Calculated properties

Crystal  System  Method  Remark  Core-level Ir 4f7/2 binding energy (from the Fermi level, calibrated to one measured line) [eV]  Core-level Ir 4f7/2 binding-energy shift (relative to the substrate's own line) [eV]
clean Ir(111) surface  surface Ir atom (bonded to H and 9 Ir; 0.1 Å above the adsorbate-free surface's top heavy atom) beside the adsorbed product of the step NH3 → NH2* + H* (NH3 dissociates at a bond to H), surface coverage 0.98 nm⁻²  PBEsol ΔSCF on r2SCAN+rVV10 geometries  the product may have lower forms  60.54  -0.27